PET-OMat-S (machine-learned potential) run on Sb₄S₃ [R3̄m, no. 166] (remark: doubtful: it includes the strain energy of another functional's geometry) finished: formation energy = -0.11 eV atom⁻¹
RPA@r²SCAN run on BaAl₂HfO₆ [R3̄, no. 148] finished: formation energy = -3.38 eV atom⁻¹
mBEEF run on HfIrSn [Pnma] finished: formation energy = -0.59 eV atom⁻¹
LAK run on MoCu₃Te₄ [P4̄3m, no. 215] (remark: doubtful: it includes the strain energy of another functional's geometry) finished: formation energy = -0.14 eV atom⁻¹
r²SCAN+D3(BJ) run on MoS₂ [P6₃mc, no. 186] finished: formation energy = -0.76 eV atom⁻¹; vs experiment: MoS2 (molybdenite, C7, P63/mmc): formation enthalpy = -276.1 kJ/mol (298.15 K)
HSE06 run on AgAlSe₂ [P3m1, no. 156] finished: formation energy = -0.68 eV atom⁻¹
MS0 run on NaNCO [Cmcm] (remark: doubtful: it includes the strain energy of another functional's geometry) finished: formation energy = -0.20 eV atom⁻¹
PBEsol run on Ir₇Ag [Fmm2, no. 42] finished: formation energy = 0.23 eV atom⁻¹